Calculated properties

N2 Sc1 Ta1 [R-3m, No. 166] was studied in r2SCAN, where its bulk modulus equals 280 GPa. Within r2SCAN, SmTiGe [I4/mmm] (remark: 4f levels left out) is found to have a calculated electronic band gap of 0.00 eV. Within r2SCAN, the Rh1 Si1 Ta1 (012) surface [Pnma, No. 62] is found to have an E_vac − EF of 4.44 eV. Within HSE06, Li3Zn2SbO6 [C2/m] is found to have a calculated electronic band gap of 4.55 eV.